Calculated properties

Crystal & Case & Method & Remark & Result \\
\hline
Ga vacancy near the interface of SiO$_{2}$ on the polar faces of Al$_{0.25}$Ga$_{0.75}$N & depth 5.8 Å into Al$_{0.25}$Ga$_{0.75}$N from interface 1 (metal-face Al$_{0.25}$Ga$_{0.75}$N(0001)/SiO$_{2}$ interface), bonded to 4 N & DFT-HSE06 & one site in one model; a metastable level; a broken-symmetry spin state; this method missed its lab check & transition level above valence band of Al0.25Ga0.75N (+1/0) 0.89 eV; transition level below conduction band of Al0.25Ga0.75N (+1/0) 2.83 eV; transition level above valence band of amorphous SiO2 (+1/0) 1.78 eV; transition level below conduction band of amorphous SiO2 (+1/0) 5.69 eV \\
N vacancy in the near-interface region of Si$_{3}$N$_{4}$ on polar-face Al$_{0.25}$Ga$_{0.75}$N & 1.2 Å into amorphous Si$_{3}$N$_{4}$ from interface 1 (metal-polar Al$_{0.25}$Ga$_{0.75}$N(0001)/Si$_{3}$N$_{4}$) & DFT-HSE06 & one site in one model; a metastable level; the glass itself may hold the carrier; this method missed its lab check & transition level above valence band of Al0.25Ga0.75N (+2/+1) 0.72 eV \\